Simulation summary

Na3Pa2NpN6 (C2/m) was studied in DFT-r2SCAN, where its maximum integrated spin magnetization within an atomic sphere equals 1.91 μB.

Cs2CoMnSe4 (C2/c) was studied in r2SCAN+rVV10, where its maximum integrated spin magnetization within an atomic sphere equals 3.48 μB.

Within DFT-r2SCAN, BaRuO4F (P-1) is found to have a maximum integrated spin magnetization within an atomic sphere of 0.36 μB.

Within r2SCAN+U, Fe3(AsO4)2(O2)4 (P-1) is found to have a maximum integrated spin magnetization within an atomic sphere of 3.84 μB.